Calculated properties

| Crystal | Symmetry | Case | Theory | Result |
|---|---|---|---|---|
| BaLa2O2 | I4/mmm | wavelength: 555, thickness: 200 | DFT-PBEsol | b* value 18; CIELAB chroma 19; solar absorptance of a flat surface 58 %; luminous transmittance in daylight (200 nm film) 0.00 %; hyperbolic bandwidth 0.00 eV; reflectance difference between polarizations at 555 nm 0 points |
| strontium lead tin telluride SrPb₂SnTe₄ | #166 | temperature: 900, bands: hse06, carriers: holes, doping: 19 | AMSET without the carriers' screening of phonons (r2SCAN's bands fitted to HSE06's, with spin-orbit coupling) | hole mobility at 900 K (AMSET) 6 cm2/V·s; hole mobility μ_h at 900 K along the second-highest-mobility axis (AMSET) 8 cm2/V·s; polar optical phonon (POP) fraction of intrinsic hole scattering at 900 K 96 %; polar optical phonon scattering rate of holes in the pure crystal at 900 K 383.5 per ps; AMSET-calculated mobility at 900 K for a hole concentration of 10¹⁹ cm⁻³ 6 cm2/V·s; σ (p = 10¹⁹ cm⁻³, 900 K, AMSET) 9 S/cm |